Computed values

monoclinic CaTb3Mn4O12 (Pm, monoclinic) by DFT (r2SCAN) => K0 194 GPa
Y2Te3 (Fddd), (001) surface by DFT (r2SCAN) => surface energy per unit area 0.40 J m-2
tetragonal Cs2V4O9 (I-42d, tetragonal) by PBEsol+DMFT at 600 K => proportion of states on the magnetic ions at that gap's poorer edge 81 %
cubic Ni3CdN (Pm-3m, cubic) by DFT (r2SCAN) => mass density 9.04 g/cm3, formation energy with respect to competing phases -88 meV atom⁻¹, E_coh 4.06 eV/atom, total DOS at the Fermi energy 0.50 per eV per atom